DFT results

1. diamond cubic Si (space group Fd-3m), vanadium (V, which isn't a vacancy) on Si's site, charge -1, spin 1, about Td symmetry, nucleus: V with 4 Si at 2.44 to 2.45 Å, part of the defect and with the most spin: HSE06 (remark: not checked against measurements) ⁵¹V quadrupolar coupling constant 0.00 MHz
2. alpha-quartz SiO2 (space group P3221, no. 154), vanadium-for-silicon substitution, charge -1, spin 1, about C2 symmetry, nucleus: V with 4 O at 1.86 Å, part of the defect and with the most spin: r2SCAN on HSE06 geometries (remark: not checked against measurements) ⁵¹V quadrupolar coupling constant -0.46 MHz